Simulation summary

Formula & Symmetry & Method & Result \\
\hline
CaFe5O7 & Cmcm & r2SCAN+U & electrons per atom (filled shells, Fe 3d) 6.0; band centre from the valence band top (filled shells, Fe 3d) -4.81 eV; electrons per atom (filled shells, O 2p) 5.2; band centre from the valence band top (filled shells, O 2p) -4.05 eV \\
chalcopyrite Ga0.5Al0.5P & - & r²SCAN & electrons per atom (filled shells, Ga 4s) 1.0; band centre from the valence band top (filled shells, Ga 4s) -6.98 eV; electrons per atom (filled shells, Ga 4p) 1.9; electrons per atom (filled shells, Al 3p) 1.7; electrons per atom (filled shells, P 3p) 3.9; band centre from the valence band top (filled shells, P 3p) -2.72 eV \\